Computed values

1. ordered InSe0.75S0.25 (No. 8), sheet, 1 ML: r2SCAN+D4 (remark: doubtful) conduction band minimum below the vacuum level 4.25 eV
2. wurtzite zinc selenide, substitutional Sb on the Se site (Sb_{Se}), +2% (0001) epitaxial strain, dopant fraction 1/18: PBE (remark: doubtful) net spin magnetic moment per cell 0.251 Bohr magnetons, maximum spin magnetic moment on a single atom 0.128 Bohr magnetons
3. wurtzite ZnO (P63mc), Mn substituting for Zn, 1 in 18: r2SCAN net spin magnetic moment per cell 5 Bohr magnetons, maximum spin magnetic moment on a single atom 4.412 Bohr magnetons
4. Ge4Te3SSe4, sheet: r2SCAN (remark: doubtful: the cell and its end members may not have kept one structure) alloy formation energy referenced to the corresponding GeSSe and GeTeSe sheets 11.31 meV/atom
5. CsRbNa4B2O6 (No. 25): PBE E_form -1.96 eV atom⁻¹
6. B20 iron monosilicide(001) slab, film 4.4 angstroms in thickness: LDA (remark: doubtful: it includes the strain energy of another functional's geometry) surface energy γ 2.88 J/m^2
7. α-tungsten diphosphide(110) slab, film 8.7 angstroms in thickness: LDA density of states N(E) averaged over approximately EF ± 0.2 eV 0.481 states/eV per atom
8. Ga2InAsSb2 (No. 156), substitutional Sn on the Sb site (Sn_{Sb}) (next to 1 Ga and 3 In), substitution level 1/8: LDA density of states N(E) averaged over approximately EF ± 0.4 eV 0.125 states/eV per atom
9. delafossite copper indium oxide, substitutional Pb on the In site (Pb_{In}), substitution level 1/7: PBE energy of substitution 1.78 eV
10. Ca2HfSnO6 (No. 14): SevenNet-l3i5+D3(BJ) (machine-learned potential) E_form -2.95 eV atom⁻¹
11. HfPtS2Se2 (No. 6), sheet, 1 ML: HSE06@PBE (remark: doubtful) E_vac − E_VBM 6.17 eV
12. YScAl2N4 (No. 65): PBEsol (remark: doubtful) average ε∞ 10.06, zero-frequency electronic refractive index (directional average) 3.171